Simulation summary

r2SCAN+rVV10 gives BAsO3 (P21/c) an elastic constant (C11) of 55.6 GPa, an elastic constant (C12) of 1.5 GPa, an elastic constant (C13) of 17.7 GPa, an elastic constant (C22) of 43.7 GPa, an elastic constant (C23) of 28.3 GPa and an elastic constant (C33) of 44.3 GPa. r²SCAN predicts that Al16 Pd7 Ti6 (Fm3̄m, cubic) has a states at the Fermi level of 0.27 per eV per atom.